{"formula": "Ag1 Mg1 Zr1", "sg": "P4/nmm", "case": "(100)-oriented surface, film 11.5 angstroms in thickness", "xc": "HSE", "vacuum work function [eV]": 3.36}
{"formula": "Cu2 Ga1 Zr1", "sg": "P63/mmc", "case": "(10-10)-oriented surface, film 7.2 angstroms in thickness", "xc": "HSE", "vacuum work function [eV]": 3.81}
{"formula": "Hf1 In2", "case": "(010) thin film, approx. thickness 14 Å, Al instead of the outermost In", "xc": "SCAN+rVV10", "vacuum work function [eV]": 4.10}
{"formula": "Ni3 Si4 Ti2", "sg": "P-3m1", "case": "(11-20)-oriented surface, film 5.7 angstroms in thickness", "xc": "GGA-PBEsol", "vacuum work function [eV]": 4.48}
{"formula": "Au2 Pd1 Sb2 Sn2", "sg": "C2/m", "case": "(110)-oriented surface, film 11.8 angstroms in thickness", "xc": "AM05", "vacuum work function [eV]": 4.27}
{"formula": "Bi1 Pd4 Pt1", "sg": "C2/m", "case": "(010)-oriented surface, film 8.5 angstroms in thickness", "xc": "r2SCAN+SOC", "vacuum work function [eV]": 4.70}
{"formula": "Cu4 Ni4 Pt1", "sg": "I4/mmm", "case": "(110)-oriented surface, film 10.7 angstroms in thickness", "xc": "HSE03", "vacuum work function [eV]": 4.76}
{"formula": "Ge1 Ta1 V1", "sg": "P4/nmm", "case": "(100)-oriented surface, film 8.9 angstroms in thickness", "xc": "r²SCAN", "vacuum work function [eV]": 4.26}
{"formula": "La1 Mg1 Ni2 Si2", "sg": "P-3m1", "case": "(11-20)-oriented surface, film 6.1 angstroms in thickness", "xc": "HSE", "vacuum work function [eV]": 3.89}
{"formula": "Ca1 Ge2 Pd4", "sg": "P42/mnm", "case": "(001)-oriented surface, film 7.7 angstroms in thickness", "xc": "GGA-PBEsol", "vacuum work function [eV]": 4.15}
{"formula": "Al1 Cu1 Nb1", "sg": "I4mm", "case": "(110)-oriented surface, film 12.2 angstroms in thickness", "xc": "HSE", "vacuum work function [eV]": 4.20}
{"formula": "Ga1 La2 Ni2", "sg": "C2/c", "case": "(010)-oriented surface, film 5.5 angstroms in thickness", "xc": "EV93", "vacuum work function [eV]": 2.28}
{"formula": "Pd2 Si1 Y1", "sg": "Pnma", "case": "(100)-oriented surface, film 7.3 angstroms in thickness", "xc": "r2SCAN+SOC", "vacuum work function [eV]": 4.55}
{"formula": "Fe5 Ir4", "sg": "I4/mmm", "case": "(110)-oriented surface, film 11.0 angstroms in thickness", "xc": "GGA-PBEsol", "vacuum work function [eV]": 5.04}
{"formula": "Ge1 Mo1 Ru1", "sg": "P-6m2", "case": "(11-20)-oriented surface, film 10.5 angstroms in thickness", "xc": "HSEsol+SOC", "vacuum work function [eV]": 4.68}
{"formula": "Au1 Ba2 Se1", "sg": "Cmcm", "case": "(100)-oriented surface, film 11.3 angstroms in thickness", "xc": "r²SCAN", "vacuum work function [eV]": 2.36}